Calculated properties

In3GaAlSb5 in Cm, substitutional silicon impurity at the indium site (site 1 of 3), 1 in 9 / PBE / lattice constant a 15.09 Å / lattice constant b 4.579 Å / lattice constant c 11.15 Å / mean distance from the doped site to its 4 nearest neighbours 2.673 Å / change in volume per atom -1.036 %
GaBAs2 in R3m / PBE / lattice constant a 3.736 Å / lattice constant c 18.66 Å / density 5.087 g/cm³ / mean distance to the nearest neighbour 2.199 Å / shortest distance between two atoms 2.079 Å
In5AlN6 in P3m1, substitutional sulfur impurity at the nitrogen site (site 4 of 6), 1 in 24 / PBE / lattice constant a 3.528 Å / lattice constant c 17.32 Å / mean distance from the doped site to its 4 nearest neighbours 2.483 Å / change in volume per atom 2.614 %
Zn5In in R32 / PBE / lattice constant a 4.606 Å / lattice constant c 17.66 Å